DFT results

AgInGeSe4 in No. 82
functional: r2SCAN+rVV10 and r2SCAN
highest longitudinal piezoelectric constant e: 0.23 C/m²
piezoelectric coefficient d_33 maximized over crystal orientation: 6.7 pC/N
highest piezoelectric d constant for shear deformation: 19.8 pC/N
abs(d_h): 0.0 pC/N
maximum longitudinal g coefficient: 73.4 mV m/N
highest thickness coupling coefficient k_t²: 1.0 %

AgC4N3 in No. 46
functional: r2SCAN+rVV10 and r2SCAN
highest longitudinal piezoelectric constant e: 0.60 C/m²
abs(d_h): 0.8 pC/N

ordered Hf0.75Zr0.25O2 in No. 1
functional: r²SCAN
highest longitudinal piezoelectric constant e: 1.40 C/m²
piezoelectric coefficient d_33 maximized over crystal orientation: 3.1 pC/N
highest piezoelectric d constant for shear deformation: 7.1 pC/N
abs(d_h): 7.2 pC/N
maximum longitudinal g coefficient: 16.0 mV m/N
highest thickness coupling coefficient k_t²: 2.7 %

La3CdAlS7 in P63
functional: r²SCAN
highest longitudinal piezoelectric constant e: 1.65 C/m²
piezoelectric coefficient d_33 maximized over crystal orientation: 53.8 pC/N
highest piezoelectric d constant for shear deformation: 56.1 pC/N
abs(d_h): 17.0 pC/N
maximum longitudinal g coefficient: 190 mV m/N
highest thickness coupling coefficient k_t²: 18.5 %

CuCrV4O12 in No. 5
functional: r2SCAN+U and HSE06
highest longitudinal piezoelectric constant e: 0.20 C/m²
piezoelectric coefficient d_33 maximized over crystal orientation: 3.5 pC/N
highest piezoelectric d constant for shear deformation: 6.7 pC/N
abs(d_h): 0.3 pC/N
maximum longitudinal g coefficient: 39.1 mV m/N
highest thickness coupling coefficient k_t²: 0.4 %

Mg3Al14O24 in No. 8
functional: r²SCAN
highest longitudinal piezoelectric constant e: 0.23 C/m²
piezoelectric coefficient d_33 maximized over crystal orientation: 0.7 pC/N
highest piezoelectric d constant for shear deformation: 1.2 pC/N
abs(d_h): 0.4 pC/N
maximum longitudinal g coefficient: 9.8 mV m/N
highest thickness coupling coefficient k_t²: 0.2 %

Cu2InAlSe4 in No. 121
functional: r²SCAN
highest longitudinal piezoelectric constant e: 0.12 C/m²
piezoelectric coefficient d_33 maximized over crystal orientation: 1.6 pC/N
highest piezoelectric d constant for shear deformation: 3.7 pC/N
abs(d_h): 0.0 pC/N
maximum longitudinal g coefficient: 16.2 mV m/N
highest thickness coupling coefficient k_t²: 0.1 %

RbB3O5 in No. 19
functional: r²SCAN
highest longitudinal piezoelectric constant e: 0.16 C/m²
piezoelectric coefficient d_33 maximized over crystal orientation: 2.9 pC/N
highest piezoelectric d constant for shear deformation: 9.5 pC/N
abs(d_h): 0.0 pC/N
maximum longitudinal g coefficient: 61.6 mV m/N
highest thickness coupling coefficient k_t²: 1.3 %

HgCd2S3 in No. 36
functional: r2SCAN+rVV10 and r2SCAN
highest longitudinal piezoelectric constant e: 0.56 C/m²
piezoelectric coefficient d_33 maximized over crystal orientation: 13.1 pC/N
highest piezoelectric d constant for shear deformation: 21.0 pC/N
abs(d_h): 0.9 pC/N
maximum longitudinal g coefficient: 109 mV m/N
highest thickness coupling coefficient k_t²: 3.0 %

Cu6GeWS8 in No. 186
functional: r²SCAN
highest longitudinal piezoelectric constant e: 0.00 C/m²
piezoelectric coefficient d_33 maximized over crystal orientation: 0.1 pC/N
highest piezoelectric d constant for shear deformation: 0.2 pC/N
abs(d_h): 0.2 pC/N
maximum longitudinal g coefficient: 1.5 mV m/N
highest thickness coupling coefficient k_t²: 0.0 %

TeO2 in C2
functional: r²SCAN
highest longitudinal piezoelectric constant e: 2.68 C/m²
piezoelectric coefficient d_33 maximized over crystal orientation: 82.5 pC/N
highest piezoelectric d constant for shear deformation: 202 pC/N
abs(d_h): 38.0 pC/N
maximum longitudinal g coefficient: 314 mV m/N
highest thickness coupling coefficient k_t²: 50.4 %

ordered ZnSe0.5S0.5 in No. 156
functional: r²SCAN
highest longitudinal piezoelectric constant e: 0.12 C/m²
piezoelectric coefficient d_33 maximized over crystal orientation: 2.0 pC/N
highest piezoelectric d constant for shear deformation: 3.5 pC/N
abs(d_h): 0.4 pC/N
maximum longitudinal g coefficient: 25.1 mV m/N
highest thickness coupling coefficient k_t²: 0.2 %

low-temperature argyrodite Li6PS5I
functional: r²SCAN
highest longitudinal piezoelectric constant e: 0.33 C/m²
piezoelectric coefficient d_33 maximized over crystal orientation: 10.7 pC/N
highest piezoelectric d constant for shear deformation: 19.1 pC/N
abs(d_h): 1.1 pC/N
maximum longitudinal g coefficient: 140 mV m/N
highest thickness coupling coefficient k_t²: 3.0 %

Ag2BiO3 in Pnn2
functional: r²SCAN
highest longitudinal piezoelectric constant e: 1.56 C/m²
abs(d_h): 10.3 pC/N
highest thickness coupling coefficient k_t²: 9.3 %

AuF4 in No. 43
functional: r2SCAN and HSE06
highest longitudinal piezoelectric constant e: 0.17 C/m²
piezoelectric coefficient d_33 maximized over crystal orientation: 4.3 pC/N
highest piezoelectric d constant for shear deformation: 4.2 pC/N
abs(d_h): 5.6 pC/N
maximum longitudinal g coefficient: 138 mV m/N
highest thickness coupling coefficient k_t²: 2.7 %

BiMg2InO6 in No. 146
functional: r²SCAN
highest longitudinal piezoelectric constant e: 0.78 C/m²
piezoelectric coefficient d_33 maximized over crystal orientation: 3.2 pC/N
highest piezoelectric d constant for shear deformation: 3.2 pC/N
abs(d_h): 3.8 pC/N
maximum longitudinal g coefficient: 25.5 mV m/N
highest thickness coupling coefficient k_t²: 2.1 %

HgZnTe2 in P-4m2
functional: r2SCAN+rVV10 and r2SCAN
highest longitudinal piezoelectric constant e: 0.14 C/m²
abs(d_h): 0.0 pC/N
maximum longitudinal g coefficient: 19.2 mV m/N
highest thickness coupling coefficient k_t²: 0.2 %
highest electromechanical coupling k² in the thickness-shear mode: 0.6 %
max. e31,f (clamped film): 0.15 C/m²

Ca2MgP2 in No. 36
functional: r²SCAN
highest longitudinal piezoelectric constant e: 0.39 C/m²
piezoelectric coefficient d_33 maximized over crystal orientation: 8.5 pC/N
highest piezoelectric d constant for shear deformation: 13.1 pC/N
abs(d_h): 2.7 pC/N
maximum longitudinal g coefficient: 63.4 mV m/N
highest thickness coupling coefficient k_t²: 1.6 %

Li4Be3(PO4)3Cl sodalite
functional: r²SCAN
highest longitudinal piezoelectric constant e: 0.12 C/m²
piezoelectric coefficient d_33 maximized over crystal orientation: 1.1 pC/N
highest piezoelectric d constant for shear deformation: 1.8 pC/N
abs(d_h): 0.0 pC/N
maximum longitudinal g coefficient: 23.7 mV m/N
highest thickness coupling coefficient k_t²: 0.2 %

VIrSn in No. 216
functional: r²SCAN
highest longitudinal piezoelectric constant e: 2.32 C/m²
piezoelectric coefficient d_33 maximized over crystal orientation: 20.4 pC/N
highest piezoelectric d constant for shear deformation: 35.3 pC/N
abs(d_h): 0.0 pC/N
maximum longitudinal g coefficient: 44.2 mV m/N
highest thickness coupling coefficient k_t²: 5.1 %

MgAl2Te4 in No. 82
functional: r2SCAN+rVV10 and r2SCAN
highest longitudinal piezoelectric constant e: 0.13 C/m²
piezoelectric coefficient d_33 maximized over crystal orientation: 2.8 pC/N
highest piezoelectric d constant for shear deformation: 6.5 pC/N
abs(d_h): 0.0 pC/N
maximum longitudinal g coefficient: 36.9 mV m/N
highest thickness coupling coefficient k_t²: 0.4 %

K6MnS4 in No. 186
functional: r2SCAN+rVV10 and HSE06
highest longitudinal piezoelectric constant e: 0.37 C/m²
piezoelectric coefficient d_33 maximized over crystal orientation: 18.1 pC/N
highest piezoelectric d constant for shear deformation: 20.0 pC/N
abs(d_h): 4.2 pC/N
maximum longitudinal g coefficient: 268 mV m/N
highest thickness coupling coefficient k_t²: 6.3 %

Bi3CoO7 in No. 40
functional: r2SCAN+U
highest longitudinal piezoelectric constant e: 0.61 C/m²
piezoelectric coefficient d_33 maximized over crystal orientation: 5.3 pC/N
highest piezoelectric d constant for shear deformation: 13.4 pC/N
abs(d_h): 3.2 pC/N
maximum longitudinal g coefficient: 22.6 mV m/N
highest thickness coupling coefficient k_t²: 1.1 %

Ag3AsO4 in No. 161
functional: r²SCAN
highest longitudinal piezoelectric constant e: 0.28 C/m²
piezoelectric coefficient d_33 maximized over crystal orientation: 14.2 pC/N
highest piezoelectric d constant for shear deformation: 26.6 pC/N
abs(d_h): 0.1 pC/N
maximum longitudinal g coefficient: 82.1 mV m/N
highest thickness coupling coefficient k_t²: 0.5 %